compound & space group & case & theory & remark & result \\
\hline
Co$_2$IrNi$_3$Ga$_2$ & No. 115 & +0.75% biaxial strain in the (001) plane & PBEsol+DMFT & - & maximum dynamically screened moment of a d shell in the paramagnetic state 1.221 μB; largest instantaneous d-shell moment m$_{inst}$ 1.720 μB; quasi-particle mass in units of the bare band mass 2.651 \\
Fe$_2$S$_2$SeTe & No. 6 & under 4 GPa & PBEsol+DMFT & - & maximum dynamically screened moment of a d shell in the paramagnetic state 0.109 μB; largest instantaneous d-shell moment m$_{inst}$ 1.580 μB \\
Nb$_2$P$_3$ & No. 63 & - & PBEsol+DMFT & - & maximum dynamically screened moment of a d shell in the paramagnetic state 0.080 μB; largest instantaneous d-shell moment m$_{inst}$ 1.717 μB; quasi-particle mass in units of the bare band mass 1.064 \\
RuZrTaN$_2$ & No. 160 & - & PBEsol+DMFT & - & maximum dynamically screened moment of a d shell in the paramagnetic state 0.084 μB; largest instantaneous d-shell moment m$_{inst}$ 1.505 μB; quasi-particle mass in units of the bare band mass 1.047 \\
MoSbF$_6$ & No. 148 & - & PBEsol+DMFT & - & maximum dynamically screened moment of a d shell in the paramagnetic state 2.885 μB; largest instantaneous d-shell moment m$_{inst}$ 2.975 μB \\
CrPt3 & I4/mmm & - & PBEsol+DMFT & - & maximum dynamically screened moment of a d shell in the paramagnetic state 3.223 μB; largest instantaneous d-shell moment m$_{inst}$ 3.545 μB \\
CrPd$_6$In & No. 123 & +1% uniaxial strain along [100] & PBEsol+DMFT & - & maximum dynamically screened moment of a d shell in the paramagnetic state 4.106 μB; largest instantaneous d-shell moment m$_{inst}$ 4.234 μB \\
CrCoPt$_6$ & No. 99 & +1% biaxial strain in the (001) plane & PBEsol+DMFT & - & maximum dynamically screened moment of a d shell in the paramagnetic state 3.406 μB; largest instantaneous d-shell moment m$_{inst}$ 3.681 μB \\
RuPd$_8$ & No. 139 & - & PBEsol+DMFT & - & maximum dynamically screened moment of a d shell in the paramagnetic state 1.486 μB; largest instantaneous d-shell moment m$_{inst}$ 2.054 μB \\
Sc$_4$IrCo$_3$ & No. 123 & - & PBEsol+DMFT & - & maximum dynamically screened moment of a d shell in the paramagnetic state 0.207 μB; largest instantaneous d-shell moment m$_{inst}$ 1.410 μB; quasi-particle mass in units of the bare band mass 1.424 \\
Ti$_3$GeO & No. 221 & on the lattice of Ti3PbO & PBEsol+DMFT & - & maximum dynamically screened moment of a d shell in the paramagnetic state 0.605 μB; largest instantaneous d-shell moment m$_{inst}$ 1.704 μB; quasi-particle mass in units of the bare band mass 1.679 \\
orthorhombic perovskite CaVO$_3$ & - & at 2 GPa & PBEsol+DMFT & - & maximum dynamically screened moment of a d shell in the paramagnetic state 0.451 μB; largest instantaneous d-shell moment m$_{inst}$ 1.576 μB; quasi-particle mass in units of the bare band mass 1.706 \\
K$_2$MgCoH$_6$ & No. 164 & - & PBEsol+DMFT & - & maximum dynamically screened moment of a d shell in the paramagnetic state 0.274 μB; largest instantaneous d-shell moment m$_{inst}$ 1.229 μB; quasi-particle mass in units of the bare band mass 1.287 \\
Co$_2$Sn$_3$ & No. 167 & - & PBEsol+DMFT & - & maximum dynamically screened moment of a d shell in the paramagnetic state 0.202 μB; largest instantaneous d-shell moment m$_{inst}$ 1.364 μB; quasi-particle mass in units of the bare band mass 1.357 \\
NbRu$_5$NiAl$_5$ & No. 119 & - & PBEsol+DMFT & - & maximum dynamically screened moment of a d shell in the paramagnetic state 0.079 μB; largest instantaneous d-shell moment m$_{inst}$ 1.653 μB; quasi-particle mass in units of the bare band mass 1.147 \\
Os$_4$Rh$_5$ & No. 139 & - & PBEsol+DMFT & - & maximum dynamically screened moment of a d shell in the paramagnetic state 0.080 μB; largest instantaneous d-shell moment m$_{inst}$ 1.287 μB; quasi-particle mass in units of the bare band mass 1.093 \\
Mn$_4$VFeSn$_2$N$_2$ & No. 139 & on the lattice of Mn4VFeGe2N2 & PBEsol+DMFT & - & maximum dynamically screened moment of a d shell in the paramagnetic state 1.144 μB; largest instantaneous d-shell moment m$_{inst}$ 2.212 μB; quasi-particle mass in units of the bare band mass 2.697 \\
CrCo$_3$ & No. 139 & +1% biaxial strain in the (001) plane & PBEsol+DMFT & - & maximum dynamically screened moment of a d shell in the paramagnetic state 0.489 μB; largest instantaneous d-shell moment m$_{inst}$ 2.080 μB; quasi-particle mass in units of the bare band mass 1.659 \\
HfNiCuAl & P-3m1 & - & PBEsol+DMFT & - & maximum dynamically screened moment of a d shell in the paramagnetic state 0.052 μB; largest instantaneous d-shell moment m$_{inst}$ 1.020 μB; quasi-particle mass in units of the bare band mass 1.075 \\
C$_6$H$_8$Cl$_6$Cu$_2$N$_4$ & No. 2 & -2.4% biaxial strain in the (001) plane & PBEsol+DMFT & not the ground state & maximum dynamically screened moment of a d shell in the paramagnetic state 0.049 μB; largest instantaneous d-shell moment m$_{inst}$ 0.311 μB; quasi-particle mass in units of the bare band mass 1.010 \\
Ni$_6$AlTe$_2$ & No. 107 & -1.5% uniaxial strain along [001] & PBEsol+DMFT & - & maximum dynamically screened moment of a d shell in the paramagnetic state 0.142 μB; largest instantaneous d-shell moment m$_{inst}$ 1.001 μB; quasi-particle mass in units of the bare band mass 1.457 \\
PdPt$_3$Se$_8$ & No. 148 & - & PBEsol+DMFT & - & maximum dynamically screened moment of a d shell in the paramagnetic state 0.065 μB; largest instantaneous d-shell moment m$_{inst}$ 0.876 μB; quasi-particle mass in units of the bare band mass 1.016 \\
Hf$_2$FeIr$_3$ & No. 65 & +1.5% uniaxial strain along [001], other dimensions held & PBEsol+DMFT & - & maximum dynamically screened moment of a d shell in the paramagnetic state 1.835 μB; largest instantaneous d-shell moment m$_{inst}$ 2.333 μB \\
Mn3Si2Te6 & P-31c & at 6 GPa & PBEsol+DMFT & not the ground state & maximum dynamically screened moment of a d shell in the paramagnetic state 3.260 μB; largest instantaneous d-shell moment m$_{inst}$ 3.462 μB \\
Zr4Ir4FeCoNi2Al4 & I-42m & +4.5% biaxial strain in the (001) plane & PBEsol+DMFT & - & maximum dynamically screened moment of a d shell in the paramagnetic state 0.843 μB; largest instantaneous d-shell moment m$_{inst}$ 1.880 μB; quasi-particle mass in units of the bare band mass 1.814 \\
MoIr3 & P63/mmc & -1.5% uniaxial strain along [1-100] & PBEsol+DMFT & - & maximum dynamically screened moment of a d shell in the paramagnetic state 0.090 μB; largest instantaneous d-shell moment m$_{inst}$ 1.757 μB; quasi-particle mass in units of the bare band mass 1.033 \\
Cr$_2$Ni$_2$AgAu$_3$ & No. 69 & - & PBEsol+DMFT & - & maximum dynamically screened moment of a d shell in the paramagnetic state 4.341 μB; largest instantaneous d-shell moment m$_{inst}$ 4.424 μB \\
SrFeSb2O6 & R3 & - & PBEsol+DMFT & - & maximum dynamically screened moment of a d shell in the paramagnetic state 3.834 μB; largest instantaneous d-shell moment m$_{inst}$ 3.859 μB \\
CrAl$_3$ & No. 139 & +2% uniaxial strain along [001] & PBEsol+DMFT & not the ground state & maximum dynamically screened moment of a d shell in the paramagnetic state 2.044 μB; largest instantaneous d-shell moment m$_{inst}$ 2.696 μB \\
HfNb2WC3 & R3m & at 1.5 GPa & PBEsol+DMFT & - & maximum dynamically screened moment of a d shell in the paramagnetic state 0.095 μB; largest instantaneous d-shell moment m$_{inst}$ 1.684 μB; quasi-particle mass in units of the bare band mass 1.041 \\
CrB3 & R-3m & - & PBEsol+DMFT & - & maximum dynamically screened moment of a d shell in the paramagnetic state 0.092 μB; largest instantaneous d-shell moment m$_{inst}$ 1.848 μB; quasi-particle mass in units of the bare band mass 1.164 \\
VPtS$_3$Se & No. 6 & - & PBEsol+DMFT & - & maximum dynamically screened moment of a d shell in the paramagnetic state 1.053 μB; largest instantaneous d-shell moment m$_{inst}$ 1.933 μB \\